Computed values

| compound | symmetry | case | functional | enthalpy of formation [eV/atom] |
|---|---|---|---|---|
| Mo2ReSe6 | #8 | free-standing 2D crystal, layer count 1 | rVV10 | -0.3 |